Computed values

N12 run on double perovskite Ba2ScSbO6, (001) biaxial strain, ε = +2.25% finished: lowest ω_opt(Γ) (< 0 if imaginary) = 85.12 1/cm, average high-frequency dielectric constant = 4.416, mean long-wavelength refractive index = 2.101, signed birefringence (n_ε − n_ω) = 0.009
rVV10 run on B4P3N (space group Imm2), +3% biaxial strain in the (010) plane, other dimensions held finished: lowest ω_opt(Γ) (< 0 if imaginary) = 96.05 1/cm
PET-OMAD-S (machine-learned potential) run on VTa2Nb2 (space group C2/m) finished: lowest ω_opt(Γ) (< 0 if imaginary) = 76.57 1/cm
PET-OMAD-S (machine-learned potential) run on trigonal lithium lanthanum selenide (LiLaSe2) (space group P-3m1) finished: lowest ω_opt(Γ) (< 0 if imaginary) = 74.23 1/cm